First-principles data

We ran r²SCAN+rVV10 on Bi2SnNa3 (Fmmm) and found that its density is 6.11 g/cm³, its energy above competing phases is 26 meV/atom, its cohesive energy is 2.33 eV/atom and its states at Fermi level is 0.26 per eV per atom.

When CuBe (Pm-3m) is calculated with PBEsol, the density is 6.38 g/cm³, the energy above competing phases is -9 meV/atom and the states at Fermi level is 0.24 per eV per atom.

When Ga2InNi3 (P-3m1) is calculated with r2SCAN, the density is 9.03 g/cm³, the energy above competing phases is 89 meV/atom, the cohesive energy is 3.93 eV/atom and the states at Fermi level is 0.33 per eV per atom.

We ran r²SCAN+rVV10 on Zr4Mg3N7 (I4/mmm) and found that its density is 5.58 g/cm³, its energy above competing phases is 25 meV/atom, its cohesive energy is 6.20 eV/atom and its states at Fermi level is 0.10 per eV per atom.

We ran PBEsol on InNb2Hf2 (P4/nmm) and found that its density is 11.05 g/cm³ and its states at Fermi level is 0.86 per eV per atom.

We ran r2SCAN on Ir3InB (Pm-3m) and found that its density is 16.44 g/cm³, its energy above competing phases is 106 meV/atom, its cohesive energy is 6.12 eV/atom and its states at Fermi level is 0.44 per eV per atom.

When MnGe2O6 (P42/mnm) is calculated with r²SCAN+U, the density is 5.87 g/cm³.

We ran r²SCAN+U on K4Cu3O5B (P21/m) and found that its density is 3.09 g/cm³ and its energy above competing phases is 49 meV/atom.

We ran r2SCAN on Ga8Fe17MnTa6 (I4mm) and found that its density is 10.49 g/cm³, its energy above competing phases is 73 meV/atom, its cohesive energy is 4.90 eV/atom and its states at Fermi level is 0.37 per eV per atom.

We ran r2SCAN on Mo4Sc3LuC8 (P3m1) and found that its density is 7.27 g/cm³, its energy above competing phases is 20 meV/atom, its cohesive energy is 6.66 eV/atom and its states at Fermi level is 0.30 per eV per atom.

We ran r2SCAN on CaC5 (Cmmm) and found that its density is 2.67 g/cm³, its energy above competing phases is 97 meV/atom, its cohesive energy is 6.71 eV/atom and its states at Fermi level is 0.25 per eV per atom.

We ran r²SCAN+rVV10 on HgLi2SiSe4 (P-42m) and found that its density is 4.86 g/cm³, its energy above competing phases is 28 meV/atom and its cohesive energy is 3.25 eV/atom.

When ZnCaSrP2 (Cmc21) is calculated with r2SCAN, the density is 3.46 g/cm³, the energy above competing phases is 61 meV/atom and the cohesive energy is 3.53 eV/atom.

We ran r2SCAN on LiNbO3-type ZnGeO3 (R3c) and found that its density is 6.52 g/cm³ and its cohesive energy is 4.47 eV/atom.

We ran r²SCAN+rVV10 on MgSb2I2 (P-3m1) and found that its density is 4.91 g/cm³, its energy above competing phases is 37 meV/atom and its cohesive energy is 2.76 eV/atom.

When Li4GeC4 (P21/m) is calculated with PBEsol, the density is 2.17 g/cm³, the energy above competing phases is 57 meV/atom and the states at Fermi level is 0.25 per eV per atom.

We ran r2SCAN on ZrW2O8 (P213) and found that its density is 4.99 g/cm³, its energy above competing phases is 47 meV/atom and its cohesive energy is 6.69 eV/atom. Measurements on it find a density of 5210 kg/m³ (cubic).

We ran r²SCAN+rVV10 on 2H-tin disulfide (P-3m1) and found that its density is 4.39 g/cm³, its energy above competing phases is -86 meV/atom and its cohesive energy is 3.73 eV/atom. Experimentally, it has a density of 4.5 g/cm³ (288 to 298 K) and a cohesive energy of 3.49 eV per atom (heats of formation).

We ran PBEsol on ScZrN2 (P63/mmc) and found that its density is 5.95 g/cm³, its energy above competing phases is 26 meV/atom and its states at Fermi level is 0.20 per eV per atom.

When Zr3MgN4 (Pm-3m) is calculated with r2SCAN, the density is 6.29 g/cm³, the energy above competing phases is -19 meV/atom, the cohesive energy is 6.55 eV/atom and the states at Fermi level is 0.16 per eV per atom.

When Li6MoO6 (R-3) is calculated with r2SCAN, the density is 3.21 g/cm³, the energy above competing phases is 13 meV/atom and the cohesive energy is 4.68 eV/atom.

We ran PBEsol on Tc4VTi (P4/mmm) and found that its density is 9.72 g/cm³, its energy above competing phases is 57 meV/atom and its states at Fermi level is 0.68 per eV per atom.

We ran r²SCAN+U on Cu3VO4 (Cm) and found that its density is 5.51 g/cm³ and its energy above competing phases is 3 meV/atom.

We ran PBEsol on Hf12Ti8Be2Ga5Sb9 (P-62m) and found that its density is 10.13 g/cm³, its energy above competing phases is -6 meV/atom and its states at Fermi level is 0.52 per eV per atom.

When V2SiO4 (Pnma) is calculated with r²SCAN+U, the density is 4.16 g/cm³ and the energy above competing phases is 27 meV/atom.

We ran r²SCAN+rVV10 on MgBiSeI3 (P3m1) and found that its density is 5.55 g/cm³, its energy above competing phases is 6 meV/atom and its cohesive energy is 2.75 eV/atom.

We ran r²SCAN+rVV10 on In4SeS4 (C2/m) and found that its density is 5.34 g/cm³, its cohesive energy is 3.50 eV/atom and its states at Fermi level is 0.22 per eV per atom.

When InB3O6 (R-3) is calculated with r2SCAN, the density is 3.55 g/cm³, the energy above competing phases is 75 meV/atom and the cohesive energy is 6.14 eV/atom.

When ScY2S3 (P63/mmc) is calculated with r2SCAN, the density is 4.39 g/cm³, the energy above competing phases is 42 meV/atom, the cohesive energy is 5.70 eV/atom and the states at Fermi level is 0.52 per eV per atom.

We ran r²SCAN+U on Pt2VO6 (C2/m) and found that its density is 8.99 g/cm³ and its energy above competing phases is 41 meV/atom.

When Pd4Mg4LiGeSb3 (R3m) is calculated with r²SCAN+rVV10, the density is 6.58 g/cm³, the energy above competing phases is 27 meV/atom, the cohesive energy is 3.63 eV/atom and the states at Fermi level is 0.37 per eV per atom.

When GaAsSe4 (I-4) is calculated with r²SCAN+rVV10, the density is 4.77 g/cm³, the energy above competing phases is 76 meV/atom and the cohesive energy is 3.08 eV/atom.